Simulation summary

| Compound | Space group | Theory | Remark | ΔEf [eV/atom] | experiment |
|---|---|---|---|---|---|
| 6R-CaSi2 | R-3m | r2SCAN meta-GGA | - | -0.4 | formation enthalpy -151 kJ/mol (C12, 298 K) |
| Mn3Fe3Zr2N2 | P-4m2 | DFT (PBE) | doubtful | -0.3 | - |